Simulation summary

glassy Si<sub>0.52</sub>Al<sub>0.25</sub>B<sub>0.23</sub>O<sub>1.76</sub> by r²SCAN+rVV10 (remark: a learned potential made the glass) → density 2.281 g/cm³, Young's modulus 58.296 GPa, mean coordination of the cations 3.795, mean bond length 1.605 Å, formation energy -2.898 eV/atom
glassy Nb<sub>0.5</sub>Zr<sub>0.5</sub>O<sub>2.25</sub> by r²SCAN+rVV10 (remark: a learned potential made the glass) → density 4.972 g/cm³, Young's modulus 102.306 GPa, mean coordination of the cations 6.203, mean bond length 2.066 Å, formation energy -3.224 eV/atom
glassy Hf<sub>0.41</sub>La<sub>0.37</sub>Sc<sub>0.22</sub>O<sub>1.7</sub> by r²SCAN+rVV10 (remark: a learned potential made the glass) → density 7.061 g/cm³, Young's modulus 111.680 GPa, mean coordination of the cations 6.417, mean bond length 2.260 Å, formation energy -3.767 eV/atom
amorphous Si61La39 oxide by r²SCAN+rVV10 (remark: a learned potential made the glass) → density 4.18 g/cm³
glassy Hf<sub>0.62</sub>Sc<sub>0.24</sub>Al<sub>0.14</sub>O<sub>1.81</sub> by r²SCAN+rVV10 (remark: a learned potential made the glass) → density 7.533 g/cm³, Young's modulus 143.921 GPa, mean coordination of the cations 6.033, mean bond length 2.075 Å, formation energy -3.677 eV/atom
melt-quenched amorphous Ni<sub>0.63</sub>Zr<sub>0.37</sub> by DFT-r2SCAN (remark: a learned potential made the glass) → density 7.96 g/cm³
glassy Se<sub>0.573</sub>Te<sub>0.257</sub>Si<sub>0.17</sub> by a learned potential → density 4.107 g/cm³, number density 29.856 atoms/nm³, mean coordination 2.376
glassy Zn<sub>0.58</sub>In<sub>0.18</sub>W<sub>0.13</sub>Zr<sub>0.11</sub>O<sub>1.46</sub> by r²SCAN+rVV10 (remark: a learned potential made the glass) → density 6.264 g/cm³, Young's modulus 97.751 GPa, mean coordination of the cations 4.931, mean bond length 2.028 Å, formation energy -2.034 eV/atom